With r²SCAN, we obtain for Sr<sub>6</sub>RhGa<sub>2</sub> (P-62m) a resistivity times mean free path along worst axis of 80.0 ×10⁻¹⁶ Ω m². With r²SCAN+U, we obtain for Rb<sub>2</sub>BaFeO<sub>4</sub> (I-4) an electron density of states mass of 6.3 m_e, an effective density of conduction states at 300 K of 4e+20 per cm³, a distance to the next conduction band of its spin of 0.88 eV, a hole mass of 13 m_e, a hole density of states mass of 13 m_e and an effective density of valence states at 300 K of 1.2e+21 per cm³. Calculations on Na<sub>2</sub>Sn(OH)<sub>6</sub> (R-3) with r²SCAN+rVV10 yield a field gradient Vzz (Na) of 0.51 ×10²¹ V/m², a field gradient's asymmetry (Na) of 0.00, a quadrupole coupling size (Na) of 1.27 MHz, a highest NQR line (Na) of 0.636 MHz, a field gradient Vzz (Sn) of -0.75 ×10²¹ V/m² and a field gradient's asymmetry (Sn) of 0.00. Calculations on Sc<sub>2</sub>PtAu (Fm-3m) with r²SCAN yield an interband ε2 (3 eV) of 4.3 and an interband ε2 (5 eV) of 14. Calculations on LaIr<sub>2</sub>Al<sub>9</sub> (I4<sub>1</sub>/amd) with r²SCAN yield a permittivity at 633 nm (ε1) of 0.44 and a permittivity at 633 nm (ε2) of 27. Calculations on Sr<sub>2</sub>Pd<sub>3</sub>In<sub>2</sub> (C2/m) with r²SCAN yield a shear modulus of 17.3 GPa, a Young's modulus of 47.4 GPa, a Poisson ratio of 0.37, a density of 7.20 g/cm³, a hydrostatic bulk modulus of 60.4 GPa and a universal anisotropy index of 0.68. With r²SCAN+rVV10, we obtain for La<sub>6</sub>PtS<sub>5</sub> (C2/m) an elastic constant (C44) of 48.1 GPa, an elastic constant (C55) of 50.4 GPa, an elastic constant (C66) of 38.8 GPa, an elastic constant (C15) of -15.3 GPa, an elastic constant (C25) of 16.8 GPa and an elastic constant (C35) of 1.1 GPa. Calculations on CuAgAu<sub>2</sub> (I4/mmm) with r²SCAN yield a wavelength (dip in reflectance) of 430 nm and a reflectance (dip in reflectance) of 42 %. With r²SCAN, we obtain for SrIr<sub>2</sub>Ga<sub>5</sub> (Immm) a states at the Fermi level per eV per atom of its element (Sr 4d) of 0.29, a states at the Fermi level per eV per atom of its element (Ir 5d) of 0.51, a states at the Fermi level per eV per atom of its element (Ga 4s) of 0.039 and a states at the Fermi level per eV per atom of its element (Ga 4p) of 0.32. With r²SCAN, we obtain for ScAu<sub>2</sub>Ge (Cmcm) a colour CIELAB (L*) of 79, a colour CIELAB (a*) of 3, a colour CIELAB (b*) of -1 and a colour CIELAB (C*) of 3. With r²SCAN, we obtain for Sr<sub>2</sub>PtCuN (P4/mmm) a field gradient Vzz (Sr) of -14.2 ×10²¹ V/m², a field gradient's asymmetry (Sr) of 0.49, a quadrupole coupling size (Sr) of 105 MHz, a highest NQR line (Sr) of 17.1 MHz, a field gradient Vzz (Cu) of -9.51 ×10²¹ V/m² and a field gradient's asymmetry (Cu) of 0.00. Calculations on Sr<sub>5</sub>In<sub>4</sub>Ga (P4/mmm) with r²SCAN yield an elastic constant (C11) of 45.0 GPa, an elastic constant (C12) of 23.8 GPa, an elastic constant (C13) of 25.2 GPa, an elastic constant (C33) of 43.9 GPa, an elastic constant (C44) of 32.2 GPa and an elastic constant (C66) of 31.8 GPa.